Simulation summary

We ran r²SCAN on a Zn atom (bonded to 4 O; 2.53 Å from the defect) at interstitial H (charge -1; as a hydroxyl; nearest metals Ga at 2.4 Å, Ga at 2.5 Å, Zn at 2.5 Å, Zn at 3.2 Å and In at 3.4 Å) in reduced-density amorphous InGaZnO$_4$ (ρ = 4.75 g cm⁻³) (remark: such values missed their lab check; a learned potential made the glass; metals trap two of the electrons, and in HSE06 such forms are almost never as stable as charge +1; includes a lasting rearrangement of the glass) and found that its electric quadrupole interaction constant C_Q(⁶⁷Zn) is 23.5 MHz and its asymmetry parameter of the nuclear quadrupole interaction is 0.10.